First-principles data

MnTiSb2O8 [Cmmm], Mössbauer signal from 121Sb nuclei by r2SCAN → isomer shift (IS) at the Sb site relative to InSb 7.59 mm/s, e²qQ for Sb -4.71 mm/s, electric field gradient V_zz at Sb 10.8 ×10²¹ V/m², electric field gradient asymmetry η at the antimony nucleus 0.65
Mg14ZnSb [P-6m2], 121Sb Mössbauer spectrum by r2SCAN → isomer shift (IS) at the Sb site relative to InSb -1.01 mm/s, e²qQ for Sb -3.78 mm/s, electric field gradient V_zz at Sb 8.62 ×10²¹ V/m², electric field gradient asymmetry η at the antimony nucleus 0.00
BiRuSbO6 [P-31c], Mössbauer signal from 121Sb nuclei by r2SCAN → isomer shift (IS) at the Sb site relative to InSb 6.56 mm/s, e²qQ for Sb -2.22 mm/s, electric field gradient V_zz at Sb 5.07 ×10²¹ V/m², electric field gradient asymmetry η at the antimony nucleus 0.00
SbI2Cl [Imm2], Mössbauer signal from 121Sb nuclei by r²SCAN+rVV10 → isomer shift (IS) at the Sb site relative to InSb -7.60 mm/s, e²qQ for Sb -0.37 mm/s, electric field gradient V_zz at Sb 0.84 ×10²¹ V/m², electric field gradient asymmetry η at the antimony nucleus 0.87